Calculated properties

[r²SCAN+rVV10] 5-fold site of α-AlF3(01-12), ligand transfer F* + BCl3 → Cl* + BFCl2, which hands Cl to a top Al atom (originally bonded to 5 F), 1.92 nm² cell (remark: the ligand ends on another atom): Cl-Al distance in the product between the atoms that were meant to bond = 3.82 Å